DFT results

Si(001) surface with a 2×1 surface unit cell and Cl termination, reaction SiH4(g) + Cl* → SiH3* + HCl(g) (exchange with a surface group; the two bonds swap partners) at a surface Si atom, lateral cell area of 2.36 nm² by transition-state theory on rev-vdW-DF2//r2SCAN+rVV10 (remark: not checked against measurements; other bonds change too) => log10(rate/s⁻¹) per free site from the gas at 1 Torr, 400 °C -9.7, log10(rate/s⁻¹) per free site from the gas at 1 Torr, 600 °C -6.7, log10(rate/s⁻¹) per free site from the gas at 1 Torr, 800 °C -4.8, log10(rate/s⁻¹) per free site from the gas at 1 Torr, 1000 °C -3.4
α-cristobalite SiO2(101) with 4.9 Si-H per nm², etch step (*O)3SiH + HF(g) → (*O)2SiHF + *OH (HF breaking the Si-O back bond), 1.63 nm² slab model by transition-state theory on HSE06-D3(BJ)//r2SCAN+rVV10 with a CCSD(T) cluster correction (remark: r2SCAN+rVV10 missed its lab check on barriers) => log10(r/s⁻¹) for barrier crossing per vacant site from the gas at 1 Torr and 25 °C -15.2, log10(r/s⁻¹) for barrier crossing per vacant site from the gas at 1 Torr and 250 °C -7.6, log10(r/s⁻¹) for barrier crossing per vacant site from the gas at 1 Torr and 600 °C -3.5, log10 of the elementary-step rate constant in s⁻¹ from the adsorbed state at T = 25 °C -9.5, log10 of the elementary-step rate constant in s⁻¹ from the adsorbed state at T = 250 °C -0.4